Simulation summary

[Cu(C3H5O3)(H2O)2] in water, distorted T-shaped, singlet, ligand bound by 1 carboxyl O, protonated at alcohol O; ligand, in any protonation state: L-lactate | ωB97M-V/SMD//B3LYP-D4 with no outer waters | IAO charge on Cu 0.73 e | intrinsic atomic orbital charge on the L-lactate ligand -0.78 e | IAO charge per coordinated H2O (avg.) 0.02 e | intrinsic atomic orbital (IAO) charge of the most positive hydrogen 0.442 e